Computed values

Within PET-OMAD-S (machine-learned potential), CuAu-ordered InGaSb2 (space group P-4m2) is found to have a shear modulus (Hill average) of 22.72 GPa, a Young's modulus (Hill average) of 57.87 GPa, an energy relative to the P3m1 structure of -10.05 meV/atom, a Poisson's ratio (Hill average) of 0.274, a Vickers hardness (empirical estimate) of 3.430 GPa and a longitudinal speed of sound in a polycrystal of 3.596 km/s.